DFT results

compound & case & functional & remark & result \\
\hline
a bilayer of ZrSSe (Se-Zr-S from the bottom) on PtSe2 in AbC AcB stacking & sites lettered from the bottom, anions in capitals, strained to a common lattice & optB86b-vdW & not checked against measurements; sensitive to the choice of valence shells & interlayer spacing between the facing atomic planes 3.031 Å \\
bilayer of GaSe-type GaInTe2 (Te-Ga-In-Te from the bottom) in AbbA CbbC stacking & bottom-up stacking notation, uppercase anions & r2SCAN+rVV10 & - & interlayer spacing between the facing atomic planes 3.432 Å; interlayer shear mode of rigid layers 12.0 cm-1; interlayer breathing mode of rigid layers 19.1 cm-1 \\
HfSSe stacked AbC AcB on a HfS$_2$ layer, its Se side down and S side up (Se-Hf-S) & atomic planes listed from the bottom, A/B/C for anions, layers strained to share one in-plane unit cell & optB86b-vdW & not checked against measurements; sensitive to the choice of valence shells & interlayer spacing between the facing atomic planes 3.076 Å \\
a bilayer of GaSe-type GaInS2 (S-In-Ga-S from the bottom) on SnSe2 in AbC AbbA stacking & sites lettered from the bottom, anions in capitals, strained to a common lattice & r2SCAN+rVV10 & not checked against measurements & interlayer spacing between the facing atomic planes 3.117 Å; electrostatic potential step (vacuum above minus below) 325.5 mV; interlayer shear mode of rigid layers 14.6 cm-1; interlayer breathing mode of rigid layers 26.5 cm-1; electron transfer from the lower layer to the upper 0.42 ×10¹² cm⁻² \\
monolayer GaSe-type InS on a polar monolayer of α-In2Se3-type In2S3 & 1×1 on 1×1 cells, the polar layer strained to fit, the polar layer's dipole away from GaSe-type InS, which lies on its sixfold side & rev-vdW-DF2 & not checked against measurements & interlayer spacing between the facing atomic planes 2.850 Å; electrostatic potential step (vacuum above minus below) -1.322 V \\
a bilayer of GaSe-type Ga2SSe (Se-Ga-Ga-S from the bottom) on SnS2 in AbC AbbA stacking & sites lettered from the bottom, anions in capitals, strained to a common lattice & optB86b-vdW & not checked against measurements; sensitive to the choice of valence shells & interlayer spacing between the facing atomic planes 3.073 Å \\
a bilayer of GaSe-type GaInS2 (S-Ga-In-S from the bottom) on GaSe-type GaInS2 (S-In-Ga-S from the bottom) in AbbA BaaB stacking & sites lettered from the bottom, anions in capitals & LDA & not checked against measurements & interlayer spacing between the facing atomic planes 2.998 Å; interlayer shear mode of rigid layers 15.5 cm-1; interlayer breathing mode of rigid layers 29.3 cm-1 \\
antiparallel bilayer of H-WTe2 on SnS2 in AbC AcA stacking & atomic planes listed from the bottom, A/B/C for anions, layers strained to share one in-plane unit cell & optB86b-vdW & not checked against measurements; rough, as the gap is nearly or fully closed; sensitive to the choice of valence shells & interlayer spacing between the facing atomic planes 3.118 Å \\
a bilayer of HfSSe (Se-Hf-S from the bottom) on ZrS2 in AbC AbC stacking & sites lettered from the bottom, anions in capitals, strained to a common lattice & rev-vdW-DF2 & not checked against measurements; sensitive to the choice of valence shells & interlayer spacing between the facing atomic planes 2.965 Å \\
a bilayer of PtSSe (S-Pt-Se from the bottom) on ZrS2 in AbC AbC stacking & sites lettered from the bottom, anions in capitals, strained to a common lattice & optB86b-vdW & not checked against measurements; sensitive to the choice of valence shells & interlayer spacing between the facing atomic planes 2.772 Å \\
AbC AcB-stacked antiparallel heterobilayer of CdI$_2$-type ZnBr$_2$ (top) and SnSe$_2$ (bottom) & atomic planes listed from the bottom, A/B/C for anions, layers strained to share one in-plane unit cell & optB86b-vdW & not checked against measurements; sensitive to the choice of valence shells & interlayer spacing between the facing atomic planes 3.182 Å \\